Within SOGGA, Ba2ZnGa4Ge3 (space group #115) is found to have a density of states within about 0.4 eV of the Fermi level of 0.313 states/eV per atom.

Within r2SCAN-L, a neutral Ta-on-Hf antisite in a sheet of HfZrTaSe6 (36-atom cell) is found to have a density of states within about 0.4 eV of the Fermi level of 0.365 states/eV per atom.

Within DFT-LDA, NbW2S5Te (space group #8) is found to have a density of states within about 0.4 eV of the Fermi level of 0.406 states/eV per atom.

Within DFT (r2SCAN), the neutral Cu vacancy in YCuSi (space group #47) (24-atom cell) is found to have a density of states within about 0.4 eV of the Fermi level of 0.464 states/eV per atom.

Within revTPSS, neutral antisite Nb on the Au sublattice in NbAu2 (space group #139) (27-atom cell) is found to have a density of states within about 0.4 eV of the Fermi level of 0.680 states/eV per atom.

A neutral Y interstitial in Y2Ru3CoSi4 (space group P-4m2) (30-atom cell) was studied in BEEF-vdW, where its density of states within about 0.4 eV of the Fermi level equals 0.476 states/eV per atom.

A neutral Se vacancy (site 2 of 3) in Y6CSe5 (space group C2/m) (36-atom cell) was studied in DFT (PBEsol), where its density of states within about 0.4 eV of the Fermi level equals 0.419 states/eV per atom.

Within DFT (r2SCAN), Ag4Al3 (space group R3) is found to have a density of states within about 0.4 eV of the Fermi level of 0.288 states/eV per atom.

Within hybrid DFT (HSE06), an Au-on-Zn substitution (site 4 of 5) in Ba2Zn7Al (space group #115) (7.14% Au) is found to have a density of states within about 0.4 eV of the Fermi level of 0.532 states/eV per atom.

Within DFT (PBEsol), Ni substituting for Co in Ta2CrCo3 (space group R-3m) (1 in 12) is found to have a density of states within about 0.4 eV of the Fermi level of 1.272 states/eV per atom.

A Pd-on-Mo substitution (6-fold site) in Mo3B2 (space group #127) (1 in 18) was studied in DFT (r2SCAN), where its density of states within about 0.4 eV of the Fermi level equals 0.469 states/eV per atom.

The neutral S vacancy (site 1 of 3) in Ti2Pt2S3Se5 (space group #6) (24-atom cell) was studied in r2SCAN+D3(BJ)-ATM+SOC, where its density of states within about 0.4 eV of the Fermi level equals 0.351 states/eV per atom.